{"compound": "mitrofanovite Pt3Te4", "system": "Y-for-Pt substitution (Y_Pt) (next to 6 Te), substituted fraction x = 1/21", "method": "PBEsol", "remark": "doubtful", "substitution energy [eV]": -0.42}
{"compound": "As3Se2", "space_group": "R-3m", "system": "Pb substituting for As (3-fold site), 1 in 21", "method": "r2SCAN+D3(BJ)", "substitution energy [eV]": -0.48}